bare Mo(110), band of the antisymmetric Si-C stretch of CH3 bonded to Mo and Si (one mode per cell) at the reacting site after the step SiHMe3 → SiMe3* + H*, 1.1 nm² cell / r2SCAN+rVV10 (remark: not checked against measurements; the product may have lower forms) / infrared band strength per cell for out-of-plane polarisation 0.0 km/mol
zinc-blende gallium monophosphide in F-43m, #216, Pt-on-Ga substitution, in its lowest form at each charge / HSE (remark: the spin is unsure; not checked against measurements) / change in defect formation energy at -1.5% volumetric strain under hydrostatic deformation, charge state +1, Fermi level at the VBM -16 meV / change in defect formation energy at +1.5% volumetric strain under hydrostatic deformation, charge state +1, Fermi level at the VBM 16 meV / formation energy relative to the unstrained crystal at -2% biaxial strain in the (001) plane, most stable orientation, defect charge +1, Fermi energy at the valence band edge -232 meV / formation energy relative to the unstrained crystal at +2% biaxial strain in the (001) plane, most stable orientation, defect charge +1, Fermi energy at the valence band edge 27 meV / change in defect formation energy at -1% strain under uniaxial stress along [110] for charge state +1, most favorable orientation, Fermi level at the VBM -13 meV
rhombohedral lanthanum aluminium oxide in R-3c, #167, N-on-O substitution complexed with a Si-on-Al substitution, in its lowest form at each charge / DD-r2SCAN (remark: rough, as the host's stress is far from linear; not checked against measurements) / relaxation volume of the defect with charge 0 -2.8 Å3 / strain derivative of the formation energy in charge state 0 under tensile biaxial strain in the (001) plane 72 meV/% / strain derivative of the defect formation energy for uniaxial stress along [100] (tensile strain positive), charge state 0, minimum over defect orientations -2 meV/% / rate of change of the formation energy with uniaxial-stress tensile strain along [100], q = 0, highest value over orientations 53 meV/%
monoclinic Al:ZrO2 (space group P21/c) with 6.25% Al on the cation sublattice, 1.56% compensating vacancies on the O sublattice and sequential dopant filling of adjacent cation layers perpendicular to the polar phase's c axis, stress-free, Zr30Al2O63 cell / r²SCAN (remark: not checked against measurements) / mean electronic dielectric constant 4.72
reaction Rh(acac)(cod)* → Rh(CH3C(O)CHC(CH2)O)(cod)* + H* on Rh(211) precovered with 5.6 CH3 per nm², 1.78 nm² cell, acac: acetylacetonate, cod: 1,5-cyclooctadiene / rev-vdW-DF2 (remark: this method missed its lab check on clean surfaces' barriers; the clean surface was searched harder than the layer; it binds differently on the clean surface) / transition-state energy relative to that on the clean surface, both referenced to the gas phase 3.11 eV
Mn6 cluster adsorbed on clean GaAs(110), unreacted with the surface / r2SCAN+rVV10 (remark: this method missed its lab check; a larger cell may hold a lower, longer shape; rests on an intact structure that is metastable against reacting with the surface; its magnetic state differs between methods; the flat form isn't level) / total energy difference, heaped or upright configuration minus flat-lying configuration 0.15 eV
regular Si-Ge bond near the interface of SiO2 on Ge(001), 0.2 Å into the amorphous SiO2 from interface 2, total charge +1, reaction: Si-H-Ge → Si-Ge + H on a nearby anion / HISS + transition-state theory with a kT/h prefactor (remark: one path at one site in one model; an end point may not be fully relaxed; more than one step, with one saddle converged; not checked against measurements) / log10 k_f (k_f in s⁻¹, ZPE-corrected) at 125 °C -2.7 / log10 k_f (k_f in s⁻¹, ZPE-corrected) at 400 °C 3.9
(111) face of bare iridium, ordered monolayer of the carboxylic acid C12H22O2 (R-COOH → RCOO* + ½ H2, R = undec-10-enyl), 3.93 molecules per nm², 1 per cell / r2SCAN+rVV10 on rev-vdW-DF2 geometries (remark: not checked against measurements; a thicker slab probably binds a little more strongly) / grafting energy per molecule from the vapour onto the ungrafted surface (favourable when negative) -1.73 eV
H2SO4-mediated Si–O bond hydrolysis in SiF3–OSiH3 (SiO2 cluster model) in water, 3 further explicit waters, etchant at 1 mol/L, its parts already together, associative path / ωB97M-V/SMD//B3LYP-D4 (remark: this method missed its lab check) / electronic energy of the exit-channel complex relative to the separated-reactant asymptote -20.5 kJ mol⁻¹
silicon carbodiimide nitride (Si2CN4) in Aea2, #41, Ru-on-Si substitution / HSE / nearest-neighbour Ru–N distance, charge state -2 2.03 angstrom / off-centre displacement of the Ru atom at charge -2 0.50 angstrom / nearest-neighbour Ru–N distance, charge state -3 1.93 angstrom / off-centre displacement of the Ru atom at charge -3 0.81 angstrom
niobium trialuminide (NbAl3) in I4/mmm, #139, Ag-on-Al substitution, the lowest of the inequivalent sites / optB86b-vdW on r2SCAN geometries (remark: not checked against measurements) / solution energy of Ag relative to bulk Ag and bulk Al 0.93 eV
reaction Ru(Me-amd)2(CO)2* → Ru(CH3NC(CH3)NCH2)(Me-amd)(CO)2* + H* on Al-terminated RuAl(100) precovered with 22.3 Ru per nm², 1.61 nm² cell, Me-amd: N,N'-dimethylacetamidinate / rev-vdW-DF2 (remark: this method missed its lab check on clean surfaces' barriers; the search may have missed a lower arrangement of the layer; it binds differently on the clean surface) / transition-state energy relative to that on the clean surface, both referenced to the gas phase -5.57 eV
diamond cubic Si in Fd-3m, Te on Si's site next to interstitial O, net spin 0 μB at charge +2 and 1 μB at charge +1 / HISS (remark: such values missed their lab check) / E_em for electron capture at q = +2 (vertical, if radiative) 0.34 eV / vertical electron photoionization energy of the defect in charge state +1 0.41 eV / vertical luminescence energy for valence-band hole capture, initial defect charge +1 1.01 eV / vertical absorption energy for exciting a valence band electron to the defect at charge +2 1.09 eV
bare WC(0001), ending in W, recoil ejection of W from the surface, kick along the outward normal to the W atom, which has 3 W-C bonds to the surface and is outermost, 0.88 nm² cell at 0 K, one trajectory after a recoil of 13.21 eV / r2SCAN molecular dynamics / elevation of W relative to its starting height at an elapsed time of 15.29 fs 0.55 angstrom / elevation of W relative to its starting height at an elapsed time of 30.88 fs 1.02 angstrom / elevation of W relative to its starting height at an elapsed time of 49.08 fs 1.50 angstrom / elevation of W relative to its starting height at an elapsed time of 72.47 fs 2.04 angstrom / elevation of W relative to its starting height at an elapsed time of 98.46 fs 2.55 angstrom / elevation of W relative to its starting height at an elapsed time of 129.66 fs 3.02 angstrom
(Ca, Ge)-codoped w-AlN with Ca on 16.7% and Ge on 16.7% of cation sites, stress-free, one quasi-random Al32Ca8Ge8N48 cell, uniform polarization reversal through the layered hexagonal structure / LDA (remark: not checked against measurements) / energy barrier to polarisation reversal, ΔE_b 247.3 meV per formula unit / total energy change on polarization reversal with the dopant configuration frozen -10.6 meV per formula unit / half the switched polarization along c 127.2 μC/cm2
β-trisilicon tetranitride, Ge-on-Si substitution complexed with a Ge-on-Si substitution, net spin 1 μB at charge -1 and 0 μB at charge -2, in a metastable form at charge -1 / HSE (remark: it has rearranged away from the named sites; one charge is never the lowest (negative U); such energies were too low in their lab check) / E_em for electron capture at q = -1 (vertical, if radiative) 1.04 eV / vertical electron photoionization energy of the defect in charge state -2 3.75 eV / vertical luminescence energy for valence-band hole capture, initial defect charge -2 2.01 eV / vertical absorption energy for exciting a valence band electron to the defect at charge -1 4.72 eV
HfZrO4 in Pc, S on O's site, on the O site with 2 Hf + 2 Zr neighbours at a mean 2.19 Å, net spin 0 μB at charge +4 and 1 μB at charge +3, in a metastable form at charge +3 / HISS (remark: it has rearranged away from the named sites; one charge is never the lowest (negative U); an unsure charge correction) / offset ΔQ of the potential energy curve minima for charge states +4 and +3 5.58 amu^½ Å / ΔR_max between charge states +4 and +3 0.72 angstrom
zinc-blende ZnSe in F-43m, #216, Ar in an interstitial position / r2SCAN with HSE06 band edges (remark: the carriers may be the host's own; a lower state may be missing) / E_ZPL (electron capture, initial charge +2) 1.59 eV / reorganization energy for electron capture by the q = +2 defect 1.18 eV / classical electron capture barrier for charge state +2 0.04 eV
α-cristobalite SiO2(101) with 4.9 single silanols per nm², O atom (in C4H11O2Si; bonded to C and Si; accepting an H bond from O; one of 2 alike) of the adsorbed product of the step O-Si(OEt)3* → O-SiH(OEt)2* + MeCH=O (earlier: Si(OEt)4 binds at O-H and loses OEt as EtOH), coverage 0.61 per nm² / r2SCAN ΔSCF on r2SCAN+rVV10 geometries (remark: not checked against measurements; the product may have lower forms) / O 1s XPS chemical shift with respect to gaseous tetraethyl orthosilicate (O bonded to C and Si) 0.72 eV / initial-state part of the O 1s shift (relative to O bonded to C and Si in gaseous Si(OEt)4) 1.41 eV / final-state (screening) part of the O 1s shift (relative to O bonded to C and Si in gaseous Si(OEt)4) -0.69 eV
β-Ga2O3 in C2/m, Zn on Ga's site next to a vacancy of O, charge 0, spin 1/2, on the O site with 3 Ga at a mean 1.91 Å and the Ga site with 6 O at a mean 2.00 Å, about C1 symmetry / r2SCAN on HSE06 geometries (remark: this charge is never the stable one) / net spin magnetization summed over all Ga sites 0.58 electrons / net spin magnetization summed over all O sites 0.36 electrons / net spin magnetization summed over all Zn sites 0.06 electrons
rutile tin(IV) oxide, As-on-O substitution, charge +5, As relaxed off the site, like an interstitial beside a vacancy / r²SCAN (remark: its structure depends on the supercell's size) / on-site IFC of As (softest axis) 17.9 eV/Å² / on-site IFC of As (intermediate axis) 26.4 eV/Å² / maximum principal value of the onsite force-constant tensor Φ_ii of the arsenic atom 30.0 eV/Å²
W in Im-3m, Pd migration by the vacancy mechanism, path: the lowest for long-range travel, on W's site, paired with a vacancy of W / r²SCAN (remark: the same calculation in PBEsol missed its lab check) / ΔP_min, lowest principal value of the transition-state elastic dipole tensor less the orientational average of the ground-state one (P > 0 for expansion) -4.4 eV / intermediate principal value of the saddle-point elastic dipole tensor relative to the orientation-averaged ground state (positive = expansive) 4.0 eV / maximum eigenvalue of the elastic dipole difference P_saddle − ⟨P_gs⟩, with ⟨ ⟩ the average over orientations (positive = expansive) 6.3 eV
Ge4SeS3 in P-1, Zr on Ge's site, an ordered alloy, on the 2i site with 2 S + 1 Se neighbours at a mean 2.48 Å / DD-RSH-CAM / full width at half maximum of the emission band at 300 K for electron capture at charge +2 0.26 eV
freestanding (101)-oriented ZrO2 thin film 8 cation layers thick, cut from the ferroelectric orthorhombic Pca2_1 phase, polar axis c, with 1 × (NH2⁻ added on the positive face and H⁺ added on the negative face) per 37 Å² cell / LDA on r2SCAN+rVV10 geometries (remark: not checked against measurements; the bare film is only metastable) / ΔE per surface charge pair added by NH3 uptake, vs. the bare slab (negative if favorable) -2.667 eV